compound & symmetry & case & functional & remark & result \\
\hline
BN & #216 & O–Be defect pair (ON–BeB), charge 0 & DFT (r2SCAN) & - & avg. Bader charge (3 B sites, 2.0 Å from defect center) 2.23 e; avg. Bader charge (3 N sites, 2.1 Å from defect center) -2.25 e; avg. Bader charge (2 N sites, 2.7 Å from defect center) -2.19 e; avg. Bader charge (3 N sites, 3.2 Å from defect center) -2.20 e; avg. Bader charge (3 B sites, 3.2 Å from defect center) 2.20 e \\
RuO$_2$ & #136 & one B atom captured by the O monovacancy, B next to 4 O & DFT (r2SCAN) & run without spin, though r2SCAN would give the crystal moments & Bader charge on B 2.40 e; boron atomic volume V from Bader partitioning 1.2 Å³ \\